| crystal | symmetry | case | theory | remark | net spin magnetization integrated over the cell [Bohr magnetons] | largest local spin magnetic moment μ$_{spin}$ [Bohr magnetons] |
|---|---|---|---|---|---|---|
| Ca2Ge | Fm-3m | neutral Ge vacancy, 48-atom cell | HSE06 | - | 2 | 0.021 |
| HfZrS$_3$Se | #156 | substitutional chlorine impurity at the sulfur site (site 3 of 3), 1 out of 12 | PBE+D3(BJ) | doubtful | 0.078 | 0.011 |
| half-Heusler ScNiSb | #216 | neutral nickel antisite on the antimony site, 24-atom simulation cell | r²SCAN+rVV10 | doubtful | 1 | 0.845 |
| CrSiTe$_3$ | #148 | substitutional phosphorus impurity at the tellurium site, 1 out of 18 | PBE+D3(BJ) | - | 17 | 2.965 |